r2SCAN+rVV10 run on orthorhombic Ag5PO4 (Pmn2_1, #31) finished: ρ = 7.76 g/cm3, energy above the convex hull of competing phases = -12 meV per atom, energy of cohesion = 4.09 eV/atom, electronic density of states at the Fermi level N(EF) = 0.06 per eV per atom
r²SCAN run on orthorhombic Ba-Sr-Pt compound BaSr3Pt5 (Cmcm, #63) finished: volume = 26.6 Å3/atom
r2SCAN+rVV10 run on monoclinic gold tantalum oxide AuTaO4 (C2/c, #15) finished: computed E_gap = 1.34 eV
r²SCAN run on orthorhombic PtSi (Pnma) finished: compression modulus = 188 GPa